Relaxed structures from a DFT study of ZnEt2 adsorbed on fluorinated anatase TiO2(001), with 4.7 terminal F per nm²

They can include metastable forms and reference structures, such as a clean host or a free molecule. Learned potentials proposed many of the starting structures, and made any amorphous part.

A slab (C4F12H10O66Ti36Zn), relaxed in r2SCAN+rVV10 with the first 57 atoms held:
129
Lattice="11.3252 0 0 0 11.3252 0 0 0 34" pbc="T T F"
F 3.768 4.335 5.008
F 7.544 4.325 5
F 11.319 4.337 5.009
F 3.769 6.906 5.009
F 7.546 6.896 5.016
F 11.319 6.907 5.008
O 3.77 1.609 5.82
O 7.545 1.607 5.821
O 11.318 1.609 5.819
O 3.769 9.633 5.819
O 7.543 9.63 5.817
O 11.322 9.633 5.818
Ti 3.769 3.296 6.407
Ti 7.545 3.295 6.405
Ti 11.319 3.296 6.407
Ti 3.769 7.946 6.407
Ti 7.545 7.944 6.408
Ti 11.32 7.946 6.406
Ti 3.769 11.283 6.59
Ti 7.544 11.28 6.59
Ti 11.319 11.283 6.589
O 1.882 3.5 6.858
O 5.658 3.503 6.857
O 9.432 3.503 6.857
O 1.882 7.74 6.858
O 5.657 7.74 6.858
O 9.433 7.743 6.859
O 1.882 11.284 6.949
O 5.657 11.283 6.949
O 9.432 11.28 6.949
O 3.77 3.715 8.383
O 7.545 3.715 8.383
O 11.32 3.714 8.383
O 3.77 7.529 8.384
O 7.545 7.529 8.384
O 11.32 7.528 8.384
O 3.769 11.283 8.504
O 7.545 11.282 8.504
O 11.319 11.285 8.504
Ti 1.884 3.74 8.813
Ti 5.659 3.74 8.813
Ti 9.433 3.74 8.813
Ti 1.882 7.504 8.814
Ti 5.657 7.505 8.814
Ti 9.433 7.505 8.814
Ti 1.882 11.285 8.899
Ti 5.657 11.286 8.899
Ti 9.432 11.286 8.899
O 1.883 5.622 9.229
O 5.657 5.622 9.229
O 9.433 5.622 9.229
O 1.882 1.847 9.27
O 5.657 1.847 9.27
O 9.431 1.847 9.27
O 1.881 9.396 9.271
O 5.657 9.396 9.271
O 9.433 9.396 9.272
O 1.905 3.739 10.8
O 5.651 3.739 10.804
O 9.413 3.739 10.802
O 1.87 7.499 10.845
O 5.664 7.504 10.848
O 9.439 7.497 10.849
O 1.892 11.29 10.86
O 5.652 11.289 10.857
O 9.404 11.29 10.858
Ti 1.875 1.865 11.19
Ti 5.646 1.869 11.193
Ti 9.413 1.865 11.19
Ti 5.664 5.632 11.248
Ti 1.873 5.623 11.262
Ti 9.45 5.623 11.274
Ti 1.846 9.369 11.29
Ti 5.654 9.379 11.288
Ti 9.453 9.369 11.292
O 3.764 1.846 11.597
O 7.528 1.856 11.596
O 11.308 1.862 11.572
O 0.005 5.531 11.696
O 3.787 5.588 11.674
O 7.545 5.569 11.683
O 3.765 9.408 11.72
O 7.538 9.411 11.724
O 11.313 9.447 11.666
O 1.869 1.938 13.146
O 9.419 1.916 13.149
O 5.641 1.907 13.164
O 1.916 5.492 13.205
O 5.665 5.457 13.228
O 9.423 5.485 13.226
O 1.87 9.539 13.259
O 5.65 9.614 13.253
O 9.43 9.557 13.263
Ti 3.754 1.872 13.497
Ti 7.532 1.873 13.5
Ti 11.301 1.887 13.46
Ti 3.795 5.237 13.646
F 11.271 7.454 13.612
Ti 7.55 5.213 13.656
Ti 0.017 5.514 13.729
Ti 3.755 9.827 13.675
Ti 7.545 9.832 13.684
Ti 11.312 9.691 13.763
O 11.314 0.161 14.05
O 11.286 3.669 14.126
O 3.732 0.209 14.232
O 7.55 0.211 14.243
O 7.547 3.537 14.268
O 3.72 3.559 14.256
F 3.751 6.228 15.1
F 7.567 6.241 15.082
F 3.766 8.818 15.107
F 7.532 8.831 15.12
H 9.927 6.122 15.329
H 1.242 6.818 15.419
F 0.017 9.212 15.468
Zn 1.267 3.93 15.704
C 0.761 5.945 15.864
H 1.825 1.476 15.967
C 10.617 6.176 16.193
H 10.438 7.182 16.575
C 1.799 2.322 16.664
H 3.958 2.669 16.739
H 1.34 5.816 16.79
H 10.235 5.433 16.894
H 0.993 2.086 17.368
C 3.131 2.425 17.41
H 3.382 1.485 17.91
H 3.106 3.205 18.174

A slab (C4F12H10O66Ti36Zn), relaxed in r2SCAN+rVV10 with the first 57 atoms held:
129
Lattice="11.3252 0 0 0 11.3252 0 0 0 34" pbc="T T F"
F 3.768 4.335 5.008
F 7.544 4.325 5
F 11.319 4.337 5.009
F 3.769 6.906 5.009
F 7.546 6.896 5.016
F 11.319 6.907 5.008
O 3.77 1.609 5.82
O 7.545 1.607 5.821
O 11.318 1.609 5.819
O 3.769 9.633 5.819
O 7.543 9.63 5.817
O 11.322 9.633 5.818
Ti 3.769 3.296 6.407
Ti 7.545 3.295 6.405
Ti 11.319 3.296 6.407
Ti 3.769 7.946 6.407
Ti 7.545 7.944 6.408
Ti 11.32 7.946 6.406
Ti 3.769 11.283 6.59
Ti 7.544 11.28 6.59
Ti 11.319 11.283 6.589
O 1.882 3.5 6.858
O 5.658 3.503 6.857
O 9.432 3.503 6.857
O 1.882 7.74 6.858
O 5.657 7.74 6.858
O 9.433 7.743 6.859
O 1.882 11.284 6.949
O 5.657 11.283 6.949
O 9.432 11.28 6.949
O 3.77 3.715 8.383
O 7.545 3.715 8.383
O 11.32 3.714 8.383
O 3.77 7.529 8.384
O 7.545 7.529 8.384
O 11.32 7.528 8.384
O 3.769 11.283 8.504
O 7.545 11.282 8.504
O 11.319 11.285 8.504
Ti 1.884 3.74 8.813
Ti 5.659 3.74 8.813
Ti 9.433 3.74 8.813
Ti 1.882 7.504 8.814
Ti 5.657 7.505 8.814
Ti 9.433 7.505 8.814
Ti 1.882 11.285 8.899
Ti 5.657 11.286 8.899
Ti 9.432 11.286 8.899
O 1.883 5.622 9.229
O 5.657 5.622 9.229
O 9.433 5.622 9.229
O 1.882 1.847 9.27
O 5.657 1.847 9.27
O 9.431 1.847 9.27
O 1.881 9.396 9.271
O 5.657 9.396 9.271
O 9.433 9.396 9.272
O 1.875 3.737 10.809
O 5.658 3.744 10.804
O 9.419 3.737 10.809
O 1.876 7.504 10.848
O 5.654 7.496 10.847
O 9.436 7.505 10.85
O 1.913 11.29 10.85
O 5.666 11.293 10.859
O 9.396 11.288 10.85
Ti 1.872 1.868 11.193
Ti 5.657 1.866 11.192
Ti 9.425 1.868 11.194
Ti 1.834 5.63 11.272
Ti 5.653 5.619 11.271
Ti 9.453 5.631 11.279
Ti 1.879 9.379 11.279
Ti 5.669 9.364 11.262
Ti 9.437 9.38 11.29
O 11.313 1.814 11.586
O 3.767 1.887 11.587
O 7.538 1.88 11.595
O 3.761 5.575 11.7
O 7.535 5.585 11.71
O 11.307 5.552 11.651
O 3.796 9.448 11.682
O 7.537 9.426 11.7
O 0.003 9.492 11.713
O 1.879 1.811 13.154
O 9.423 1.809 13.157
O 5.649 1.877 13.153
O 5.642 5.43 13.241
O 9.427 5.447 13.247
O 1.863 5.479 13.227
O 1.941 9.503 13.214
O 9.402 9.541 13.242
O 5.66 9.507 13.26
Ti 11.312 1.766 13.483
Ti 3.762 1.869 13.48
Ti 7.541 1.855 13.496
Ti 3.749 5.218 13.646
F 11.207 7.558 13.585
Ti 3.796 9.821 13.648
Ti 7.545 5.205 13.67
Ti 0.002 9.548 13.716
Ti 7.541 9.811 13.684
Ti 11.31 5.311 13.754
O 11.316 0.014 14.129
O 11.313 3.531 14.061
O 3.784 0.178 14.209
O 7.511 0.181 14.239
O 3.734 3.533 14.243
O 7.551 3.515 14.261
F 3.681 6.314 15.041
H 1.242 8.249 15.009
F 7.525 6.26 15.072
F 3.765 8.897 15.196
F 7.588 8.864 15.167
H 10.086 9.268 15.435
F 0.119 5.821 15.458
H 1.383 9.946 15.718
C 0.937 8.952 15.79
C 10.815 8.894 16.199
H 10.48 7.876 16.389
H 5.333 7.265 16.828
Zn 2.362 8.059 16.884
H 10.609 9.529 17.06
C 5.044 7.575 17.832
H 5.245 8.645 17.907
H 3.406 6.166 18.072
C 3.581 7.245 18.135
H 5.714 7.07 18.536
H 3.309 7.547 19.15

A slab (C4F12H10O66Ti36Zn), relaxed in r2SCAN+rVV10 with the first 57 atoms held:
129
Lattice="11.3252 0 0 0 11.3252 0 0 0 34" pbc="T T F"
F 3.768 4.335 5.008
F 7.544 4.325 5
F 11.319 4.337 5.009
F 3.769 6.906 5.009
F 7.546 6.896 5.016
F 11.319 6.907 5.008
O 3.77 1.609 5.82
O 7.545 1.607 5.821
O 11.318 1.609 5.819
O 3.769 9.633 5.819
O 7.543 9.63 5.817
O 11.322 9.633 5.818
Ti 3.769 3.296 6.407
Ti 7.545 3.295 6.405
Ti 11.319 3.296 6.407
Ti 3.769 7.946 6.407
Ti 7.545 7.944 6.408
Ti 11.32 7.946 6.406
Ti 3.769 11.283 6.59
Ti 7.544 11.28 6.59
Ti 11.319 11.283 6.589
O 1.882 3.5 6.858
O 5.658 3.503 6.857
O 9.432 3.503 6.857
O 1.882 7.74 6.858
O 5.657 7.74 6.858
O 9.433 7.743 6.859
O 1.882 11.284 6.949
O 5.657 11.283 6.949
O 9.432 11.28 6.949
O 3.77 3.715 8.383
O 7.545 3.715 8.383
O 11.32 3.714 8.383
O 3.77 7.529 8.384
O 7.545 7.529 8.384
O 11.32 7.528 8.384
O 3.769 11.283 8.504
O 7.545 11.282 8.504
O 11.319 11.285 8.504
Ti 1.884 3.74 8.813
Ti 5.659 3.74 8.813
Ti 9.433 3.74 8.813
Ti 1.882 7.504 8.814
Ti 5.657 7.505 8.814
Ti 9.433 7.505 8.814
Ti 1.882 11.285 8.899
Ti 5.657 11.286 8.899
Ti 9.432 11.286 8.899
O 1.883 5.622 9.229
O 5.657 5.622 9.229
O 9.433 5.622 9.229
O 1.882 1.847 9.27
O 5.657 1.847 9.27
O 9.431 1.847 9.27
O 1.881 9.396 9.271
O 5.657 9.396 9.271
O 9.433 9.396 9.272
O 1.885 3.739 10.808
O 5.664 3.741 10.8
O 9.432 3.737 10.813
O 1.882 7.508 10.847
O 5.662 7.5 10.848
O 9.426 7.509 10.845
O 9.39 11.287 10.846
O 1.925 11.287 10.851
O 5.652 11.288 10.861
Ti 1.887 1.873 11.193
Ti 5.661 1.867 11.194
Ti 9.434 1.871 11.194
Ti 1.85 5.633 11.276
Ti 5.665 5.617 11.269
Ti 9.466 5.633 11.276
Ti 1.879 9.381 11.28
Ti 5.648 9.363 11.274
Ti 9.421 9.381 11.262
O 11.321 1.817 11.581
O 3.777 1.894 11.589
O 7.545 1.879 11.594
O 11.321 5.571 11.641
O 11.312 9.478 11.649
O 3.773 5.589 11.697
O 7.551 5.584 11.697
O 3.775 9.413 11.713
O 7.529 9.427 11.715
O 1.888 1.822 13.146
O 9.434 1.78 13.153
O 5.662 1.872 13.155
O 5.666 5.387 13.219
O 1.877 5.456 13.233
O 9.442 5.491 13.237
O 9.419 9.545 13.244
O 1.884 9.546 13.258
O 5.649 9.516 13.277
Ti -0.001 1.795 13.478
Ti 7.55 1.849 13.495
Ti 3.773 1.871 13.49
Ti 3.767 5.215 13.649
F 0.048 7.581 13.577
Ti 7.559 5.201 13.659
Ti 11.284 9.528 13.652
Ti 3.77 9.808 13.694
Ti 7.519 9.809 13.689
Ti 11.323 5.333 13.755
O 11.303 3.546 14.037
O 0.027 0.04 14.159
O 3.785 0.183 14.211
O 7.518 0.173 14.248
O 7.591 3.508 14.25
O 3.754 3.526 14.257
F 3.802 6.326 15.002
F 7.521 6.254 15.057
F 7.616 8.838 15.15
F 3.674 8.926 15.213
H 10.35 8.534 15.277
F 11.315 5.818 15.453
H 1.806 2.348 15.744
Zn 1.011 10.639 15.935
C 11.048 9.053 15.957
H 0.289 8.222 16.381
H 9.588 10.578 16.572
H 3.09 0.408 16.797
C 1.63 2.021 16.773
C 2.028 0.562 17.002
H 0.573 2.202 16.987
C 10.143 9.739 17.002
H 2.202 2.709 17.405
H 9.403 9.03 17.38
H 10.703 10.114 17.863
H 1.879 0.293 18.052

A slab (C4F12H10O66Ti36Zn), relaxed in r2SCAN+rVV10 with the first 57 atoms held:
129
Lattice="11.3252 0 0 0 11.3252 0 0 0 34" pbc="T T F"
F 3.768 4.335 5.008
F 7.544 4.325 5
F 11.319 4.337 5.009
F 3.769 6.906 5.009
F 7.546 6.896 5.016
F 11.319 6.907 5.008
O 3.77 1.609 5.82
O 7.545 1.607 5.821
O 11.318 1.609 5.819
O 3.769 9.633 5.819
O 7.543 9.63 5.817
O 11.322 9.633 5.818
Ti 3.769 3.296 6.407
Ti 7.545 3.295 6.405
Ti 11.319 3.296 6.407
Ti 3.769 7.946 6.407
Ti 7.545 7.944 6.408
Ti 11.32 7.946 6.406
Ti 3.769 11.283 6.59
Ti 7.544 11.28 6.59
Ti 11.319 11.283 6.589
O 1.882 3.5 6.858
O 5.658 3.503 6.857
O 9.432 3.503 6.857
O 1.882 7.74 6.858
O 5.657 7.74 6.858
O 9.433 7.743 6.859
O 1.882 11.284 6.949
O 5.657 11.283 6.949
O 9.432 11.28 6.949
O 3.77 3.715 8.383
O 7.545 3.715 8.383
O 11.32 3.714 8.383
O 3.77 7.529 8.384
O 7.545 7.529 8.384
O 11.32 7.528 8.384
O 3.769 11.283 8.504
O 7.545 11.282 8.504
O 11.319 11.285 8.504
Ti 1.884 3.74 8.813
Ti 5.659 3.74 8.813
Ti 9.433 3.74 8.813
Ti 1.882 7.504 8.814
Ti 5.657 7.505 8.814
Ti 9.433 7.505 8.814
Ti 1.882 11.285 8.899
Ti 5.657 11.286 8.899
Ti 9.432 11.286 8.899
O 1.883 5.622 9.229
O 5.657 5.622 9.229
O 9.433 5.622 9.229
O 1.882 1.847 9.27
O 5.657 1.847 9.27
O 9.431 1.847 9.27
O 1.881 9.396 9.271
O 5.657 9.396 9.271
O 9.433 9.396 9.272
O 1.883 3.739 10.81
O 5.656 3.742 10.803
O 9.432 3.738 10.81
O 1.88 7.506 10.847
O 5.663 7.499 10.847
O 9.434 7.506 10.846
O 1.931 11.289 10.848
O 5.663 11.289 10.859
O 9.384 11.286 10.851
Ti 1.885 1.871 11.194
Ti 5.659 1.867 11.195
Ti 9.429 1.871 11.196
Ti 1.853 5.632 11.278
Ti 5.658 5.619 11.269
Ti 9.456 5.631 11.276
Ti 1.906 9.38 11.272
Ti 5.663 9.366 11.273
Ti 9.416 9.378 11.272
O 11.32 1.805 11.578
O 3.774 1.882 11.593
O 7.542 1.884 11.593
O 3.767 5.585 11.699
O 7.544 5.582 11.697
O 11.317 5.561 11.659
O 3.792 9.422 11.697
O 7.538 9.423 11.713
O 11.318 9.497 11.655
O 1.885 1.823 13.153
O 9.43 1.826 13.15
O 5.658 1.867 13.155
O 5.655 5.409 13.226
O 1.876 5.469 13.239
O 9.433 5.474 13.236
O 1.912 9.537 13.22
O 5.659 9.526 13.269
O 9.418 9.498 13.259
Ti 11.321 1.767 13.473
Ti 3.769 1.859 13.495
Ti 7.547 1.856 13.496
F 0.027 7.606 13.611
Ti 11.313 9.569 13.607
Ti 3.763 5.209 13.658
Ti 7.55 5.205 13.664
Ti 11.314 5.308 13.732
Ti 3.783 9.813 13.686
Ti 7.537 9.803 13.703
O 11.311 0.023 14.082
O 11.317 3.548 14.053
O 3.787 0.18 14.233
O 7.537 0.177 14.234
O 3.751 3.521 14.253
O 7.566 3.516 14.258
F 3.758 6.283 15.048
F 7.527 6.269 15.053
F 3.68 8.87 15.169
F 7.575 8.862 15.18
H 1.144 9.13 15.342
F 11.29 5.848 15.455
H 10.704 8.618 15.612
C 0.317 8.982 16.059
H 2.187 4.428 16.42
H 11.064 11.047 16.546
Zn 1.085 7.334 16.859
C 0.146 10.15 17.02
H 0.818 4.253 17.503
C 1.861 4.571 17.453
H 1.103 10.422 17.47
H 10.798 9.877 17.834
C 2.038 6.02 17.909
H 3.095 6.303 17.869
H 2.446 3.883 18.072
H 1.735 6.127 18.955
